DFT results

According to the study of doping limits (r2SCAN+rVV10, against HSE06's band edges), BS (boron monosulfide) (space group R3m, rhombohedral) has a p-type doping limit above the VBM of -1.98 eV, an n-type doping limit below the CBM of 0.01 eV and a higher of the two doping limits, each measured into the gap from its band edge of 0.01 eV. According to the study of doping limits (r2SCAN+rVV10, against HSE06's band edges), Al8Sb2Te9 (space group P2_1, monoclinic) has a p-type doping limit above the VBM of 0.77 eV, an n-type doping limit below the CBM of 0.45 eV and a lesser of the p-type doping limit above EV and the n-type doping limit below EC of 0.45 eV. According to the study of doping limits (r2SCAN+rVV10, against HSE06's band edges), Se4SiZn2 (space group I-4, tetragonal) has a p-type doping limit above the VBM of 0.33 eV, an n-type doping limit below the CBM of 0.77 eV and a lesser of the p-type doping limit above EV and the n-type doping limit below EC of 0.33 eV. According to the study of doping limits (r2SCAN+rVV10, against HSE06's band edges), Al2S2Si (space group R-3m, rhombohedral) has a p-type doping limit above the VBM of -0.74 eV and an n-type doping limit below the CBM of -0.57 eV. At the the study of doping limits (r2SCAN+rVV10, against HSE06's band edges) level, Hf2O5Tl2 (space group P-1, triclinic) shows a p-type doping limit above the VBM of 0.89 eV and an n-type doping limit below the CBM of 1.16 eV. At the the study of doping limits (r2SCAN, against HSE06's band edges) level, ordered Cd0.5Zn0.5O (space group Pna2_1, orthorhombic) shows a p-type doping limit above the VBM of 0.19 eV and an n-type doping limit below the CBM of -2.03 eV. According to the study of doping limits (r2SCAN+rVV10, against HSE06's band edges), Cu2Te4W (space group I-42m, tetragonal) has a p-type doping limit above the VBM of 0.07 eV and an n-type doping limit below the CBM of -0.16 eV. At the the study of doping limits (r2SCAN, against HSE06's band edges) level, N8Na8SrW2Zn (space group C2, monoclinic) shows a p-type doping limit above the VBM of 1.11 eV, an n-type doping limit below the CBM of 1.03 eV and a lesser of the p-type doping limit above EV and the n-type doping limit below EC of 1.03 eV.